Simulation summary

At the B2GP-PLYP-D3(BJ)//ωB97X-D3(BJ) level, gaseous SiHBrI (name: bromoiodosilyl radical) (remark: not checked against measurements) shows a vertical IE of 8.34 eV, an EA (vertical) of 1.69 eV, an adiabatic electron affinity of 2.59 eV and an anion VDE of 3.19 eV.
At the HSE06 level, a complex of a germanium substitutional on silicon and a nitrogen substitutional on oxygen (Ge(Si)–N(O)) in quartz (SiO₂) in P3₂21 (charge 0, spin 1/2, about C1 symmetry, nucleus: O with 2 Si at 1.60 to 1.61 Å, 2.66 Å from the atom with the most spin) shows a ¹⁷O principal hyperfine coupling constant (smallest in magnitude) of -1.78 MHz, an oxygen-17 hyperfine interaction tensor eigenvalue with the middle absolute value of -2.27 MHz, a largest-magnitude principal value of the ¹⁷O hyperfine tensor of -6.04 MHz and a core spin-polarisation contribution to A_iso(¹⁷O) of 0.74 MHz.
At the ωB97M-V//ωB97X-D3(BJ) level, the gas-phase dissociation CuMe2 → CuMe + CH3 (remark: not checked against measurements; the double hybrid and the other functionals disagree) shows a bond cleavage energy at 0 K of 1.21 eV.
According to r2SCAN, a Ga atom (bonded to 5 O at 1.87 to 1.97 Å) in a-InGaZnO (In:Ga:Zn = 3:1:2) (quenched structure 6, no defects) (remark: such values missed their lab check; a learned potential made the glass) has a ⁷¹Ga NMR quadrupolar coupling parameter C_Q of 5.5 MHz and a quadrupolar asymmetry of 0.24.
According to rev-vdW-DF2//r2SCAN+rVV10, SiH₄ adsorbed on Si(100)-(2×1) with one NH₂ and one H per dimer, all NH₂ on the same side of the row (0.85 intact molecules per nm²) (remark: not checked against measurements) has an E_ads (negative for stable adsorption) of -0.19 eV.
At the RPBE level, CaNi2P2 in I4/mmm (remark: not checked against measurements) shows a Sharvin conductance per unit area through the (001) plane of 0.651 ×10¹⁵ S/m², a Sharvin conductance per unit area through the (100) plane of 0.551 ×10¹⁵ S/m², a Sharvin conductance per unit area through the (110) plane of 0.555 ×10¹⁵ S/m², a Sharvin conductance per unit area through the (101) plane of 0.572 ×10¹⁵ S/m², a Sharvin conductance per unit area through the (111) plane of 0.560 ×10¹⁵ S/m² and an orientation-averaged ballistic conductance per unit area of 0.594 ×10¹⁵ S/m².
At the HSE06-D3(BJ)//r2SCAN+rVV10 level, the etch step (*N)3Si(NH2) + HF(g) + H2O(g) → (*N)2SiF(NH2) + *NH + H2O(g) (HF breaking the Si-N back bond, with H2O as the proton's relay) on amorphous Si3N4 with 4.3 NH2 and 4.3 NH per nm² (at the Si that starts bonded to N at 1.72, N at 1.75, N at 1.77 and N at 1.77 Å, whose 1.77 Å bond breaks, 1.16 nm² cell) (remark: its edge-sharing tetrahedra may be unusually reactive; one patch of a glass that a learned potential made; one site of one small amorphous model; the surface is metastable, as it has a lower form) shows a calculated HOMO–LUMO gap of the thin slab after the step (including surface states, any gaseous product removed) of 4.51 eV, a highest occupied eigenvalue of the reacted slab, referenced to the vacuum level, with no gas-phase products present of -5.32 eV and a lowest unoccupied orbital energy ε_LUMO of the slab relative to E_vac (post-step, any volatile product removed) of -0.81 eV.
At the PBEsol ΔSCF on HSE06 geometries level, an O atom (bonded to 3 Zr at 2.05 to 2.17 Å; 2.3 Å from the defect's centre; 0.8 Å into the amorphous ZrO2 from the interface) at interstitial H (charge -1; 0.1 Å into the amorphous Al2O3 from the interface) in a stack of bilayer of a-ZrO₂ on top of a-Al₂O₃ (remark: atoms' shifts narrowly missed their lab check; one small model of the interface) shows a ΔE_B(O 1s) relative to the same atom in the defect-free system of -0.09 eV, an initial-state component of the O 1s CLS vs. the same atom in the defect-free cell of -0.14 eV and a core-hole screening contribution to the O 1s shift with respect to the same atom in the absence of the defect of 0.05 eV.
At the r2SCAN+rVV10 level, the reaction Si-O + H2O → Si-OH + H-O of one molecule with one Si-O bond in amorphous La2Si2O7 (at one 1.6 Å bond picked as typical, with the attacked Si bonded to 4 O, and the leaving O to 1 Si and 2 La at angles of 124° and 134° to the bond, in the product) (remark: a learned potential made the glass; other bonds change too) shows an attacked-Si Bader charge of 3.21 e, a Bader charge q(O) of the leaving atom of -1.32 e, a Bader charge q of the O from the incoming molecule of -1.53 e and a transferred-H Bader charge of 0.62 e.
According to HSE06-D3(BJ)//r2SCAN+rVV10, the reaction [CH3S]* + Hf(NMe2)4 → NMe2* + [CH3S]Hf(NMe2)3 (Hf(NMe2)4 = tetrakis(dimethylamido)hafnium) at a full inhibitor layer of methanethiol (bound by MeSH + OH* → CH3S* + H2O; 3.3 per nm²), less one molecule per cell, on amorphous HfO₂ surface with an OH density of 6.7 nm⁻² (slab cell with a surface area of 1.19 nm²) (remark: not checked against measurements; one patch of a glass that a learned potential made) has an E(separated products) − E(separated reactants) of 0.24 eV.
According to DD-PBE0, N on O's site in amorphous Ga-Zn oxide (Ga:Zn = 1:1) (at an O site originally bonded to Ga at 1.88 Å, Ga at 1.88 Å, Ga at 1.97 Å, Fermi level at the conduction band minimum, against ½N2 and ½O2) (remark: a learned potential made the glass; not checked against measurements, and a related check on crystals missed; a single hole may be bound too weakly; one site in one model) has a ΔE_f (charge 0) of 4.37 eV.
At the ωB97M-V/SMD//B3LYP-D4 with no outer waters and a literature proton hydration energy level, the aqueous equilibrium [NbO(OH)3(H2O)2] + HSO4⁻ + H⁺ ⇌ [Nb(SO4)(OH)3(H2O)2] + H2O (ligand, in any protonation state: sulfate) (remark: not checked against measurements, and ωB97M-V/SMD's mean absolute error on binding constants is 8.1 log units) shows a log K value for the reaction at 25 °C of 0.7 and a standard molar Gibbs energy of reaction at 25 °C of -3.9 kJ mol⁻¹.
At the harmonic transition-state theory on r2SCAN+rVV10//rev-vdW-DF2 level, CH₃N(CH₃)CH₂CN(CH₃)CH₃(ads) → CH₃N(CH₂)CH₂CN(CH₃)CH₃(ads) + H(ads) on the Co(0001) surface (remark: the same calculation in rev-vdW-DF2 missed its lab check on barriers) shows a log10(k_f/s⁻¹) at 200 °C of 5.0, a log10(k_f/s⁻¹) at 300 °C of 6.3, a log10(k_f/s⁻¹) at 400 °C of 7.3 and a lg(k_rev/s⁻¹) at 300 °C, site-normalised, unit coverages of 3.9.
According to B3LYP-D4/C-PCM, the first intermediate in the aqueous cleavage of the Si-N bond of Si(NH2)2F-NHSiH3 (a cluster model of silicon nitride) by water (2 further explicit waters, in pure water, associative path; at this point: adduct) has a length of the Si–N bond to the leaving group of 1.735 Å, a Si–O bond distance (new bond) of 2.061 Å and a bond angle between the newly attached and departing groups of 88 degrees.
At the PBE0-D3(BJ)/SMD//B3LYP-D4 level, the aqueous cleavage of the Si-N bond of Si(NH2)2F-NHSiH3 (a cluster model of silicon nitride) by HF (4 further explicit waters, etchant at 1 mol/L, associative path) (remark: this method missed its lab check; probably overstates the barrier, as another protonated group would leave first; ωB97M-V's Si-N barriers are far below those from measured etch rates) shows a ΔG‡(25 °C, largest rise from reactants or any earlier minimum) of 59.4 kJ mol⁻¹ and a base-10 logarithm of the per-bond Eyring rate in s⁻¹ at 25 °C and an etchant concentration of 1 mol L⁻¹ of 2.4.
According to collision-limit rate theory on ωB97M-V//ωB97X-D3(BJ), the protolytic cleavage of a ligand from Al(CH₃)₂Cl by (CH₃)₂NNH₂ yielding Al(CH₃N(CH₃)NH)(CH₃)₂ and HCl in the gas phase (remark: this method missed its lab check on rates; no saddle was found, and the real rate may be far lower; the pair may be trapped as a complex) has a log10 of an upper limit on the rate constant (cm³ molecule⁻¹ s⁻¹) at 100 °C in the high-pressure limit of -20.3, a log10 of an upper limit on the rate constant (cm³ molecule⁻¹ s⁻¹) at 200 °C in the high-pressure limit of -18.3, a log10 of an upper limit on the rate constant (cm³ molecule⁻¹ s⁻¹) at 300 °C in the high-pressure limit of -17.0 and a log10 of an upper limit on the rate constant (cm³ molecule⁻¹ s⁻¹) at 400 °C in the high-pressure limit of -16.0.